Simulation summary

1. NbMnSi(11-21) slab (#189), top layer 2 Si, then 2 Nb and, on the other side, top layer MnSi, then Nb: r²SCAN averaged surface energy E$_{surf}$ 2.23 J/m2, tensile surface stress averaged over both faces and all in-plane directions 1.4 N/m
2. BaCuSeF (P4/nmm), Pm on Cu's site: r2SCAN with HSE06 band edges (remark: 4f levels left out) (-/2-) charge transition level above the VBM 2.25 eV, (-/2-) charge transition level below the CBM 0.29 eV